Calculated properties

Formula; Symmetry; System; Method; Remark; Result
beta-Ga₂O₃; #12; defect pair of Zn substituting for Ga and the H interstitial, charge +1, spin 1/2, on the Ga site with 4 O at a mean 1.84 Å, about C1 symmetry, nucleus: Ga with 6 O at 1.92 to 2.06 Å, 2.04 Å from the atom with the most spin; r2SCAN on HSE06 geometries; "the isotropic part lacks core polarization; in a test radical the isotropic part was over 25% off the all-electron value"; "⁶⁹Ga isotropic hyperfine coupling -46.2 MHz; dipolar hyperfine coupling T(⁶⁹Ga) (A∥ = A_iso + 2T) -0.45 MHz"
non-crystalline In-Ga oxide of metal composition In:Ga = 1:2; -; "H atom (neighbours Ga at 1.66 Å (which has 3 O), In at 1.95 Å (4 O); nearest O at 2.70 and 2.77 Å) at an O vacancy holding one H (charge +1; as H on metal; the missing O was bonded to 1 In and 2 Ga; nearest metals Ga at 1.7 Å, In at 2.2 Å, Ga at 2.4 Å, In at 3.2 Å and Ga at 3.6 Å)"; r2SCAN meta-GGA; "such values missed their lab check, which had only other elements; a learned potential made the glass"; "²H quadrupole coupling constant C_Q 0.069 MHz; asymmetry parameter η of the electric field gradient tensor 0.25"
non-crystalline In-Ga oxide of metal composition In:Ga = 2:1; -; "O atom (bonded to 2 In and 1 Ga; 3.60 Å from the defect) at an O vacancy (charge +2; the missing O was bonded to 3 Ga; nearest metals Ga at 2.2 Å, Ga at 2.5 Å, Ga at 2.6 Å, Ga at 2.8 Å and Ga at 3.1 Å)"; LAK on r2SCAN geometries; "such values missed their lab check; a learned potential made the glass; the structure isn't a minimum in HSE06"; nuclear quadrupole coupling constant C_Q of ¹⁷O 4.55 MHz
gas-phase ion-pair formation e⁻ + AcOnBu → CH3C(O)OCH2⁻ + nPr⁺ (rearranged) + e⁻; -; parent molecule: butyl acetate; CCSD(T)//ωB97X-D3(BJ); not checked against measurements; thermochemical reaction threshold ΔE(0 K) 10.52 eV
H-passivated Si(110) (initially one H per top-layer Si) with HCl added at a coverage of 2.4 nm⁻²; -; recoil ejection of H from the surface, T = 0 K, cell area A = 1.25 nm², outward recoil ⊥ surface, outermost H bound to 1 surface Si; RPBE on r2SCAN geometries; the same calculation in r2SCAN missed its lab check on differences between elements' cohesive energies; energy to remove a neutral H atom to infinity without relaxation 3.56 eV
AlEt3 adsorbed on bare Cu(100); -; intact molecule, surface coverage 0.99 nm^-2; rev-vdW-DF2; "the same calculation in r2SCAN+rVV10 missed its lab check; counts from the monomer, though the vapour can be largely dimers"; adsorption energy (negative if bound) -1.30 eV
*CH₃OH + *I → *CH₃O + *HI on Mo(111); -; -; r2SCAN+rVV10//rev-vdW-DF2; the same calculation in rev-vdW-DF2 missed its lab check; activation energy relative to the separately adsorbed reactants 1.48 eV
initially bare 4H-SiC(112̄0) slab + 29.8 F nm⁻²; -; removal of one surface atom as SiF3(g), 1.07 nm^2 surface supercell; rev-vdW-DF2//r2SCAN+rVV10; "not checked against measurements; a rebuilt layer, which a real surface needn't reach; an upper bound"; ΔE_rem (minimum over sites found, any ligands supplied by the surface) 0.92 eV
non-crystalline Ga-Zn oxide of metal composition Ga:Zn = 1:2; -; "O atom (bonded to 4 Zn; 2.70 Å from the defect) at an O vacancy holding one H (charge -1; as H on metal; the missing O was bonded to 1 Ga and 3 Zn; nearest metals Ga at 1.8 Å, Zn at 2.1 Å, Zn at 2.2 Å, Zn at 2.8 Å and Zn at 3.2 Å)"; LAK on r2SCAN geometries; "such values missed their lab check; a learned potential made the glass; metals trap two of the electrons, and in HSE06 such forms are almost never as stable as charge +1"; nuclear quadrupole coupling constant C_Q of ¹⁷O -2.49 MHz
fifth transition state in the aqueous oxidation of the Ge-Sn bond of GeF3-SnH3 (a cluster model of GeSn) by HO2⁻; -; "3 further explicit waters, etchant at 1 mol/L, multistep oxidation; at this point: Ge-O forms, O-O breaks and H transfer"; B3LYP-D4/C-PCM; -; "d(Ge–Sn) for the bond to the leaving group 3.384 Å; magnitude of the imaginary vibrational frequency 460 cm⁻¹; length of the partially formed Ge-O bond 2.078 Å; ∠(forming bond, bond to LG) 36 deg"
rearranged form of amorphous InGaZnO4 with OH, then modified (added HF: 5.2 per nm²); -; recoil ejection of Zn(OH2) from the surface, kick along the outward normal to the group Zn(OH2) as a whole, which has 2 Zn-O and 2 Zn-F bonds to the surface and whose Zn lies 2.09 Å below the highest atom, 1.16 nm² cell at 0 K; r2SCAN molecular dynamics; "not checked against measurements; may be off, as the trajectory didn't conserve energy well; a learned potential made the glass; it's so stretched that it may come apart"; estimated kinetic energy of outward center-of-mass motion of escaped ZnF(OH₂) for a recoil of 14.45 eV 0.32 eV
the gas-phase abstraction Cu(Me-amd) + O → Cu(CH3NC(CH2)NCH3) + OH; -; Me-amd: N,N'-dimethylacetamidinate; PW6B95-D3(BJ)//ωB97X-D3(BJ); the same calculation in ωB97M-V missed its lab check on transition metals' reaction enthalpies; heat of reaction ΔH at 298 K -27.7 kJ/mol